## amorphous Si0.84Mg0.16O0.42N0.94
r2SCAN+rVV10 results
remark: a learned potential made the glass; this method failed its lab check; its conductivities tend to be low
κAF(100 K): 0.477 W/(m K)
κAF(150 K): 0.758 W/(m K)
κAF(200 K): 0.970 W/(m K)
κAF(250 K): 1.13 W/(m K)
κAF(400 K): 1.41 W/(m K)
κAF(500 K): 1.51 W/(m K)

## amorphous Si54La40Ti6 oxide
r2SCAN+rVV10 results
remark: a learned potential made the glass; this method failed its lab check; its conductivities tend to be low
κAF(100 K): 0.355 W/(m K)
κAF(150 K): 0.467 W/(m K)
κAF(200 K): 0.543 W/(m K)
κAF(250 K): 0.597 W/(m K)
κAF(400 K): 0.692 W/(m K)
κAF(500 K): 0.726 W/(m K)

## amorphous Ge27Si5Te21Se47 (at.%)
r2SCAN+rVV10 results
remark: a learned potential made the glass; this method failed its lab check; its conductivities tend to be low
κAF(600 K): 0.137 W/(m K)

## amorphous (ZnO)0.5(GeO2)0.3(WO3)0.2
r2SCAN+rVV10 results
remark: a learned potential made the glass; this method failed its lab check; its conductivities tend to be low
κAF(100 K): 0.370 W/(m K)
κAF(150 K): 0.469 W/(m K)
κAF(200 K): 0.531 W/(m K)
κAF(250 K): 0.575 W/(m K)
κAF(400 K): 0.647 W/(m K)
κAF(500 K): 0.671 W/(m K)

## amorphous Sb22Te32Se24S22 (at.%)
r2SCAN+rVV10 results
remark: a learned potential made the glass; this method failed its lab check; its conductivities tend to be low
κAF(100 K): 0.141 W/(m K)
κAF(150 K): 0.147 W/(m K)
κAF(200 K): 0.150 W/(m K)
κAF(250 K): 0.152 W/(m K)
κAF(400 K): 0.153 W/(m K)
κAF(500 K): 0.153 W/(m K)

## amorphous Se80Ge10Te10
r2SCAN+rVV10 results
remark: a learned potential made the glass; this method failed its lab check; its conductivities tend to be low
κAF(100 K): 0.119 W/(m K)
κAF(150 K): 0.124 W/(m K)
κAF(200 K): 0.126 W/(m K)
κAF(250 K): 0.127 W/(m K)
κAF(400 K): 0.129 W/(m K)
κAF(500 K): 0.129 W/(m K)

## amorphous (SnO2)0.722(In2O3)0.111(WO3)0.167
r2SCAN+rVV10 results
remark: a learned potential made the glass; this method failed its lab check; its conductivities tend to be low
κAF(100 K): 0.399 W/(m K)
κAF(150 K): 0.523 W/(m K)
κAF(200 K): 0.608 W/(m K)
κAF(250 K): 0.668 W/(m K)
κAF(400 K): 0.765 W/(m K)
κAF(500 K): 0.795 W/(m K)

## amorphous HfO2–TiO2 (93 mol% HfO2, 7 mol% TiO2)
r2SCAN+rVV10 results
remark: a learned potential made the glass; this method failed its lab check; its conductivities tend to be low
κAF(600 K): 1.01 W/(m K)

## amorphous (ZnO)0.883(Al2O3)0.117
r2SCAN+rVV10 results
remark: a learned potential made the glass; this method failed its lab check; its conductivities tend to be low
κAF(600 K): 0.843 W/(m K)

## amorphous (HfO2)0.565(BaO)0.348(Al2O3)0.087
r2SCAN+rVV10 results
remark: a learned potential made the glass; this method failed its lab check; its conductivities tend to be low
κAF(600 K): 0.659 W/(m K)

## amorphous As26Te33Se41 (at.%)
r2SCAN+rVV10 results
remark: a learned potential made the glass; this method failed its lab check; its conductivities tend to be low
κAF(100 K): 0.128 W/(m K)
κAF(150 K): 0.134 W/(m K)
κAF(200 K): 0.136 W/(m K)
κAF(250 K): 0.137 W/(m K)
κAF(400 K): 0.138 W/(m K)
κAF(500 K): 0.138 W/(m K)

## amorphous (SiO2)0.63(GeO2)0.25(ZrO2)0.12
r2SCAN+rVV10 results
remark: a learned potential made the glass; the cells have voids; this method failed its lab check; its conductivities tend to be low
κAF(600 K): 0.812 W/(m K)